silicon dioxide (SiO2) in Pna21, (010)-oriented surface, 7.1 Å film by PBEsol → electron affinity 4.62 eV; vs lab value: SiO2 (amorphous): electron affinity 0.9 eV (298 K)
As2FeMo in Pmn21, W replacing Mo (W_Mo), 25% W by PBE → lattice constant a 3.349 Å, lattice constant b 5.821 Å, lattice constant c 6.341 Å, mean distance from the doped site to its 6 nearest neighbours 2.559 Å, change in volume per atom 0.200 %